First-principles data

vapor-phase SiH2 insertion into a bond of GaF3 producing Ga(SiH2F)F2 | ωB97X-D3(BJ) | Hirshfeld charge on the Ga in the product 0.57 e | Hirshfeld charge on the Si in the product 0.35 e